Simulation summary

Ga<sub>3</sub>Al<sub>5</sub>P<sub>7</sub>As [R3m, rhombohedral], (0001) biaxial strain, ε = -0.75% by PBEsol → cell volume per atom 20 Å³/atom
ZrTi<sub>2</sub>Pt<sub>3</sub>Si<sub>3</sub> [P3m1, trigonal] by M08-SO → calculated band gap 3.8 eV
C<sub>12</sub>H<sub>4</sub>Cl<sub>4</sub>S<sub>4</sub> [P2<sub>1</sub>/c, monoclinic] by DD-RSH-CAM → calculated direct band gap 4.458 eV
CsCl-type AgLi [Pm-3m], on the lattice of AgZn by LDA+SOC → D(E) averaged from about 0.2 eV below to about 0.2 eV above E<sub>F</sub> 0.291 states/eV per atom, average Fermi velocity 10.09 10⁵ m/s
Sr<sub>2</sub>FeTaO<sub>6</sub> [P4/mmm, tetragonal] by TPSS (remark: doubtful: it includes the strain energy of another functional's geometry) → formation energy per atom -2.6 eV atom⁻¹
B<sub>5</sub>P<sub>2</sub>AsSb<sub>2</sub> [R3m, rhombohedral] by r²SCAN (remark: doubtful: the gap is so narrow that the bands may be inverted) → directionally averaged hole effective mass (harmonic mean) 0.347 m_0
Ta<sub>4</sub>RhSn [I422, tetragonal] by PBEsol → lowest zone-center optical phonon frequency (negative if imaginary) 41.16 cm^-1
ZrSnS<sub>2</sub>Se<sub>2</sub> [P3m1, trigonal], (0001) biaxial strain, ε = +1.2% by rev-vdW-DF2 → electron effective mass m* 0.44 m_0